[PBEsol ΔSCF on r2SCAN+rVV10 geometries] clean TiN(100), surface Ti atom (bonded to 5 N, and to O of the adsorbate; 0.1 Å below the adsorbate-free surface's top heavy atom; one of 4 alike) beside intact adsorbed Hf(OMe)4, surface coverage 0.86 nm⁻² (remark: its lab check passed, but had no case like this): ΔEB(Ti 2p3/2) relative to the substrate line = 0.06 eV
[r2SCAN ΔSCF on r2SCAN+rVV10 geometries] pristine C54 TiSi2(001), surface Ti atom (bonded to 8 Si; 0.1 Å below the surface's top heavy atom; one of 8 alike) (remark: its lab check passed, but had no case like this; the thin slab distorts; the surface is metastable, as it has a lower form): ΔEB(Ti 2p3/2) relative to the substrate line = 0.38 eV, Ti 2p3/2 initial-state shift vs. the substrate line = 0.75 eV, final-state (screening) contribution to the Ti 2p3/2 binding energy shift from the substrate line = -0.37 eV